Calculated properties

PBEsol run on Hf6S10SeTe, ultrathin sheet (remark: doubtful: it includes the strain energy of another functional's geometry) finished: energy of mixing from Hf3S5Se and Hf3S5Te as such sheets = -0.518 meV/atom